With hybrid DFT (HSE06), we obtain for a defect pair of strontium at the hafnium position and carbon at the oxygen position in orthorhombic HfO2 in Pca21 (most stable geometry for each charge state) (remark: the supercell may bias an open shell's anisotropy; not checked against measurements) a lowest principal value of the defect elastic dipole, q = +1, Fermi energy at the valence-band maximum (expansion positive) of 15.7 eV, a P2 (principal elastic dipole components ordered P1 ≤ P2 ≤ P3, positive = expansive), q = +1, EF = E_VBM of 19.6 eV and a highest principal component of the elastic dipole tensor, P_max (charge state +1, Fermi level at the valence band maximum, positive for expansion of the host) of 29.4 eV.
With hybrid DFT (HSE06), we obtain for a defect pair of an interstitial potassium atom and boron at the silicon position in α-quartz SiO2 (most stable geometry for each charge state) (remark: depends on the cell's size; not checked against measurements) a lowest eigenvalue of the elastic dipole tensor in charge state 0 (positive for lattice expansion) of -0.9 eV, a median of the three elastic dipole tensor eigenvalues for the defect with charge 0 (positive when the crystal tends to expand) of 3.8 eV and a largest principal value of the elastic dipole tensor in charge state 0 (positive for lattice expansion) of 11.0 eV.